Computed values

| Formula | Space group | Case | Method | Remark | Result |
|---|---|---|---|---|---|
| BN | F-43m | S on N's site next to interstitial H, charge +1, spin 1/2, about Cs symmetry, nucleus: S with 4 B at 1.72 to 1.80 Å, part of the defect, 1.72 Å from the atom with the most spin | PBEsol on HSE06 geometries | this charge is never the stable one; the isotropic part lacks core polarization | isotropic component of the sulfur-33 hyperfine interaction -8.14 MHz; ³³S axial hyperfine coupling constant b (where A∥ = a + 2b) -0.95 MHz |
| rutile SnO<sub>2</sub> | - | chromium dopant on a tin site, charge 0, spin 1, about D2h symmetry, nucleus: Cr with 6 O at 1.93 to 1.96 Å, part of the defect and with the most spin | HSE06 | not checked against measurements | ⁵³Cr quadrupole coupling constant 36.6 MHz; nuclear quadrupole coupling asymmetry η 0.26 |
| free-standing HfO<sub>2</sub> slab (parent phase: polar orthorhombic Pca21, orientation: (111), cation layers: 6) | - | c as the polar axis, (1×2) cell, adsorbates: 2 OH⁻ (positive face) and 2 H⁺ (negative face), defects per 90 Å² cell: 2 La_Hf and 1 V_O, dopant site: outermost cation layer at the negative polar face | r2SCAN+rVV10 | this method missed its lab check; includes a lasting rearrangement of the host | segregation energy E<sub>seg</sub> relative to the centre of the film (negative if favourable) -1.862 eV per La |
| W-site Cd in free-standing 2H-WS<sub>2</sub> single layer | - | - | HSE06 | the spin is unsure; such sites, shapes and spins missed their lab check | net magnetic moment from spin at q = 0 2 μ_B; net magnetic moment from spin at q = -1 1 μ_B |
| clean C54-TiSi<sub>2</sub>(001) | - | surface Ti atom (bonded to 7 Si, and to N of the adsorbate; 0.1 Å above the adsorbate-free surface's top heavy atom; one of 2 alike) beside intact adsorbed Zr(NMe2)4, adsorbed at a surface density of 0.64 × 10¹⁴ per cm² | RPBE ΔSCF on r2SCAN+rVV10 geometries | its lab check passed, but had no case like this; the thin slab distorts; the surface is metastable, as it has a lower form; a bond of the surface opens | Ti 2p3/2 binding energy shift relative to the substrate peak 0.66 eV |
| monoclinic As2Se3 | P21/c | Rh on As's site, on the 4e site with 3 Se neighbours at a mean 2.42 Å | HSE06 | - | FWHM at 300 K of the luminescence from hole capture by a centre of charge -1 0.31 eV |
| TiTaN<sub>2</sub> | I4<sub>1</sub>/amd | O bound to the Ti vacancy, O adjacent to 1 Ti, 2 Ta, 3 N | r2SCAN | the real crystal is probably full of vacancies, unlike this ideal one | q<sub>Bader</sub>(O) -1.05 e; O Bader volume 8.9 Å3 |
| the gas-phase abstraction Pt(CH3)2(cod) + Br → Pt(CH2)(CH3)(cod) + HBr | - | cod: 1,5-cyclooctadiene | PBE0-D3(BJ)//ωB97X-D3(BJ) | the same calculation in ωB97M-V missed its lab check on transition metals' reaction enthalpies | 298 K reaction enthalpy 32.8 kJ/mol |
| [Ru(NO<sub>3</sub>)<sub>2</sub>(H<sub>2</sub>O)<sub>4</sub>](aq) | - | octahedral, singlet, ligand bound by 2 O; ligand, in any protonation state: nitrate | ωB97M-V/SMD//B3LYP-D4 with 12 explicit outer waters | - | Σq_IAO(outer H2O) 0.17 e |
| cadmoselite (CdSe) | - | platinum dopant on a cadmium site | HSE06 | - | PL FWHM (300 K, electron capture, initial charge +1) 0.30 eV |
| alpha-Al<sub>2</sub>O<sub>3</sub> | R-3c | complex formed by a chlorine dopant on an oxygen site and a zirconium dopant on an aluminum site, charge +1, spin 1/2, about C1 symmetry, nucleus: O with 3 Al at 1.83 to 1.95 Å and 1 Zr at 2.09 Å, 2.09 Å from the atom with the most spin | PBEsol on HSE06 geometries | - | isotropic part of the ¹⁷O hyperfine tensor -3.65 MHz; ¹⁷O anisotropic HFCC A<sub>aniso</sub> (A∥ = A<sub>iso</sub> + 2A_aniso) -5.81 MHz; nuclear quadrupole coupling constant of ¹⁷O -2.45 MHz; atomic spin population (Voronoi partitioning) 0.062 electrons |
| ferroelectric orthorhombic (Pca2_1) Hf<sub>0.5</sub>Zr<sub>0.5</sub>O<sub>2</sub>(001) sandwiched between short-circuited Si-terminated CoSi<sub>2</sub>(001) electrodes | - | 8 cation planes thick, ordered alloy, fluorite-type CoSi2 strained to fit the film, abrupt single-domain model, polarization counted from cubic fluorite, with 1/2 O removed and 1/2 N added for each outermost cation at its top interface, polarized away from the top interface | HSE06 band edges on the r2SCAN+rVV10 line-up | this method missed its lab check; the electrode is strained by up to 5.1% | electron injection barrier at the electrode from which the polarization points away 1.94 eV; Φ<sub>n</sub> (P pointing toward the interface) 1.95 eV; hole injection barrier at the electrode from which the polarization points away 3.79 eV; Schottky barrier for holes Φ<sub>Bp</sub> (P toward the contact) 3.79 eV |
| gaseous SnH2(thf) | - | name: dihydrido(tetrahydrofuran)tin | G0W0@ωB97X-D3(BJ)//ωB97X-D3(BJ) | not checked against measurements | binding energy of the occupied level numbered 14 from the HOMO, degenerate sets counted once 20.8 eV; binding energy of the occupied level numbered 15 from the HOMO, degenerate sets counted once 24.5 eV; binding energy of the occupied level numbered 16 from the HOMO, degenerate sets counted once 25.6 eV; binding energy of the occupied level numbered 17 from the HOMO, degenerate sets counted once 32.9 eV |
| GaN | - | complex formed by an aluminum dopant on a gallium site and a gallium vacancy, spin-polarized, total moment 1 μB at charge state -2 and 0 μB at charge state -3 | HSE06 | such values missed their lab check | FWHM at 0 K of the luminescence from hole capture by a centre of charge -3 0.37 eV |
| the reaction Ru(EtCp)(dmpd)* → Ru(EtCp)* + dmpd* on Ru(10-15) precovered with 5.9 O per nm² | - | 1.69 nm² cell, dmpd: 2,4-dimethylpentadienyl | optB88-vdW//rev-vdW-DF2 | the same calculation in rev-vdW-DF2 missed its lab check on clean surfaces' barriers; the barrier may be far too high, as the path may not begin at the reactant's lowest pose; the layer rearranges into a higher form than its reference, and a lower one may exist; the search may have missed a lower arrangement of the layer; the clean surface was searched harder than the layer | coverage-induced shift of the transition-state energy from its clean-surface value, both relative to the gas phase 1.38 eV |
| the reaction Ir(acac)3* → Ir(acac)2* + acac* on Ir(211) precovered with 2.2 B per nm² | - | 1.82 nm² cell, acac: acetylacetonate | rev-vdW-DF2 | this method missed its lab check on clean surfaces' barriers; DFT didn't follow the whole path | E<sub>a</sub> from the adsorbed reactant 0.67 eV; energy of the activated complex relative to the reactant in the gas phase -2.32 eV |